| formula | symmetry | case | functional | result |
|---|---|---|---|---|
| Hf2CSn MAX phase | - | under +6.75% shear between [1-100] and [0001] | HSE12s | theoretical band gap 0.00 eV |
| Ca2AuCu | P4/mmm, #123 | - | MACE-MPA-0 (machine-learned potential) | volume 23.5 Å³ per atom |